Simulation summary

When NbVSi in No. 62 is calculated with DFT-r2SCAN, the real part of the dielectric constant at a wavelength of 633 nm is 2.6 and the ε_2 at 633 nm is 23.